Computed values

| Compound | Space group | Case | Method | Fermi velocity averaged over the Fermi surface [×10⁵ m/s] |
|---|---|---|---|---|
| tetragonal ZrCuSiAs | P4/nmm | r2SCAN-relaxed structure | LAK | 7.19 |